First-principles data

We ran PET-OMat-S (machine-learned potential) on an antimony-on-silicon substitution in Mg2SnSiN4 (space group I-4) (doped at 1 in 4, biaxially strained by -1.5% in the (001) plane) and found that its substitution energy is 4.50 eV.
We ran MACE-MPA-0 (machine-learned potential) on Fe substituting for Co (next to 2 Cu and 6 Sn) in Co2AuCu3Sn6 (space group P312) (1 in 6) and found that its substitution energy is 0.61 eV.
We ran HSE06 hybrid DFT on an arsenic-on-magnesium substitution in MgAl2O4 (magnesium aluminate) (space group I41/amd) (site fraction 1/4) (remark: doubtful: it includes the strain energy of another functional's geometry) and found that its substitution energy is 7.75 eV.
We ran DFT-LDA on a rubidium-on-barium substitution in Li2BaCaP2 (space group P-3m1) (site fraction 1/4) (remark: doubtful: it includes the strain energy of another functional's geometry) and found that its substitution energy is 2.07 eV.
We ran SCAN on an oxygen-on-nitrogen substitution in pyrite-type GeN2 (site fraction 1/16) (remark: doubtful: it includes the strain energy of another functional's geometry) and found that its substitution energy is -0.95 eV.
When a silver-on-aluminum substitution (site 1 of 2) in D022 tantalum trialuminide (site fraction 1/27) is calculated with r2SCAN+rVV10, the substitution energy is 1.37 eV.
When an oxygen-on-boron substitution in SrRh2B2 (space group Fddd) (site fraction 1/12) is calculated with r2SCAN+D3(BJ)-ATM, the substitution energy is -0.47 eV.
When a silicon-on-titanium substitution in Ti3InN (space group Pm-3m) (site fraction 1/24) is calculated with DFT (PBEsol) (remark: doubtful), the substitution energy is 2.56 eV.
When an indium-on-tin substitution in Ti4C2GeSn (space group P-6m2) (site fraction 1/4) is calculated with HSE06 hybrid DFT, the substitution energy is -0.08 eV.
We ran WC on an iron-on-copper substitution (next to 1 Ag, 1 Co and 10 Cu) in CoAgCu5 (space group P1) (site fraction 1/20) (remark: doubtful: it includes the strain energy of another functional's geometry) and found that its substitution energy is 0.71 eV.
We ran DFT (PBEsol) on a lutetium-on-ytterbium substitution in Yb4As3 (space group I-43d) (site fraction 1/16) and found that its substitution energy is -0.95 eV.
We ran optPBE-vdW on As substituting for Pd in Pd3In7 (space group Im-3m) (1 in 12) (remark: doubtful: it includes the strain energy of another functional's geometry) and found that its substitution energy is 1.84 eV.
When an aluminum-on-boron substitution in Ca3BPO3 (space group P63/mmc) (site fraction 1/6) is calculated with DFT (PBEsol), the substitution energy is 1.71 eV.
We ran r2SCAN meta-GGA on an iron-on-nickel substitution in Sc3PdNi2 (space group P4/mmm) (site fraction 1/8) and found that its substitution energy is 1.20 eV.
We ran optPBE-vdW on a scandium-on-zirconium substitution (next to 1 Al, 12 Ni and 3 Zr) in Zr3Ni8Al (space group Cm) (site fraction 1/9) (remark: doubtful: it includes the strain energy of another functional's geometry) and found that its substitution energy is -0.20 eV.
We ran r2SCAN meta-GGA on Br substituting for Se in Cd6S5Se (space group P2/m) (1 in 4) and found that its substitution energy is -0.44 eV.